Simulation summary

monoclinic Ga2In2PSb3 [Cm], 4.5 GPa by r2SCAN => lowest optical phonon at the zone centre (negative if imaginary) 33.66 cm⁻¹
orthorhombic AlAgTi [Immm] by HSE06 (remark: doubtful: it includes the strain energy of another functional's geometry) => energy of formation -0.1 eV per atom
rhombohedral RhAcH6 [R-3m], (0001) biaxial strain, ε = -2% by PBEsol+SOC => energy relative to the unstrained cell 3.861 meV/atom, mean in-plane stress, positive in tension -3.078 GPa
Y3Ru2Au [P4/mmm], +3% uniaxial strain along [100] by LDA => volume 20 Å³ per atom